Computed values

orthorhombic BaLaCuS$_3$ (space group Pnma, no. 62) by r2SCAN -> average electron effective mass 0.67 m0
monoclinic Au$_2$SbF$_8$ (space group C2/m, no. 12) by r²SCAN+rVV10 -> ε$_2$ at 3 eV excluding the intraband (Drude) term 0.10, ε$_2$ at 5 eV excluding the intraband (Drude) term 1.7